Simulation summary

Task: estimate the rev-vdW-DF2 result for 1T-PtSe2.
Answer: electronic density of states near the Fermi level (within about 0.4 eV) 0.305 states/eV per atom

Q: What does TM give for a neutral Si antisite on the Al site (SiAl) (8-fold site) in Fe2AlSi (Pm-3m) (32-atom cell)?
A: The electronic density of states near the Fermi level (within about 0.4 eV) is 0.788 states/eV per atom.

Q: What does PBEsol give for a neutral Mg vacancy defect (VMg) in Mg4As3 (I-43d) (56-atom cell)?
A: The electronic density of states near the Fermi level (within about 0.4 eV) is 0.527 states/eV per atom.

Task: estimate the PBEsol result for a neutral La vacancy defect (VLa) (next to 3 Ir and 3 Te) in La8Ir3Te4Se (R-3m) (32-atom cell).
Answer: electronic density of states near the Fermi level (within about 0.4 eV) 0.640 states/eV per atom

Task: estimate the AM05 result for Pd2SnTe3Se3 (Cm).
Answer: electronic density of states near the Fermi level (within about 0.4 eV) 0.468 states/eV per atom

Task: estimate the HSE06 result for Cu5Sn (R32).
Answer: electronic density of states near the Fermi level (within about 0.4 eV) 0.227 states/eV per atom

Task: estimate the optB86b-vdW result for substitutional As on the Se site (AsSe) (site 2 of 3) in ordered HfS0.75Se0.75Te0.5 (Cm) (1 in 6).
Answer: electronic density of states near the Fermi level (within about 0.4 eV) 0.202 states/eV per atom

Q: What does PBEsol give for a neutral Ti vacancy defect (VTi) (14-fold site) in Ti5GaSi2 (I4/mcm) (32-atom cell)?
A: The electronic density of states near the Fermi level (within about 0.4 eV) is 1.044 states/eV per atom.

Q: What does HISS give for substitutional Zn on the Ga site (ZnGa) in Zr2GaSb3 (P-4m2) (1 in 4)?
A: The electronic density of states near the Fermi level (within about 0.4 eV) is 0.296 states/eV per atom.

Task: estimate the PBEsol result for substitutional Fe on the Ni site (FeNi) in LaIr3Ni2 (P6/mmm) (1 in 12).
Answer: electronic density of states near the Fermi level (within about 0.4 eV) 0.949 states/eV per atom, spin polarization near the Fermi level -3.34 %, net μ_spin per cell 2.239 Bohr magnetons and largest single-site spin moment (m_max) 2.354 Bohr magnetons

Q: What does PBEsol give for Cu substituting for Ni (site 2 of 3) in Ni6Sb (P4/mmm) (1 in 24)?
A: The electronic density of states near the Fermi level (within about 0.4 eV) is 1.346 states/eV per atom, the spin polarization near the Fermi level is -24.51 %, the net μ_spin per cell is 5.63 Bohr magnetons and the largest single-site spin moment (m_max) is 0.524 Bohr magnetons.

Task: estimate the optB88-vdW result for substitutional Au on the Sn site (AuSn) in cubic Nb3Sn (1 in 8).
Answer: electronic density of states near the Fermi level (within about 0.4 eV) 1.140 states/eV per atom

Q: What does AM05 give for Hf substituting for Cr in C15 NbCr2 (Fd-3m) (25% Hf)?
A: The electronic density of states near the Fermi level (within about 0.4 eV) is 0.809 states/eV per atom.

Q: What does r2SCAN+SOC give for ω-WB2?
A: The electronic density of states near the Fermi level (within about 0.4 eV) is 0.253 states/eV per atom.

Task: estimate the r2SCAN+rVV10 result for Ti8Ni2CuAg (I4/mmm).
Answer: electronic density of states near the Fermi level (within about 0.4 eV) 0.685 states/eV per atom and mixing enthalpy with respect to P4/mmm Ti4NiCu and P4/mmm Ti4NiAg 12.89 meV atom⁻¹

Q: What does HSE06 give for Ti2WSeTe5 (Cm)?
A: The electronic density of states near the Fermi level (within about 0.4 eV) is 0.497 states/eV per atom.

Task: estimate the PBEsol result for La5Ta2O12 (C2/m).
Answer: electronic density of states near the Fermi level (within about 0.4 eV) 0.090 states/eV per atom

Task: estimate the HSE06 result for Ga substituting for Al (next to 8 Al and 4 W) in W2RuAl5 (P4/mmm) (1 in 20).
Answer: electronic density of states near the Fermi level (within about 0.4 eV) 0.415 states/eV per atom

Task: estimate the r2SCAN result for substitutional Ce on the La site (CeLa) in LaRu4B4 (P4_2/n) (1 in 4).
Answer: electronic density of states near the Fermi level (within about 0.4 eV) 0.534 states/eV per atom

Task: estimate the r2SCAN result for a neutral Ge vacancy defect (VGe) in Fe5Ge (P-3m1) (36-atom cell).
Answer: electronic density of states near the Fermi level (within about 0.4 eV) 0.524 states/eV per atom, spin polarization near the Fermi level -32.62 %, net μ_spin per cell 79.09 Bohr magnetons and largest single-site spin moment (m_max) 3.002 Bohr magnetons

Task: estimate the PBEsol result for substitutional Ni on the Cu site (NiCu) (site 2 of 2) in Cu3Zn (I4/mmm) (1 in 24).
Answer: electronic density of states near the Fermi level (within about 0.4 eV) 0.299 states/eV per atom

Task: estimate the HSE06 result for a neutral Rh vacancy defect (VRh) (site 3 of 3) in Ir2Rh3 (P-1) (30-atom cell).
Answer: electronic density of states near the Fermi level (within about 0.4 eV) 0.836 states/eV per atom

Task: estimate the TM result for a neutral In vacancy in Mg3Ir2RhIn3 (P-62m) (27-atom cell).
Answer: electronic density of states near the Fermi level (within about 0.4 eV) 0.438 states/eV per atom

Q: What does r2SCAN+SOC give for Mg2Zr4In9Pb (Cm) (middle pair)?
A: The electronic density of states near the Fermi level (within about 0.4 eV) is 0.460 states/eV per atom.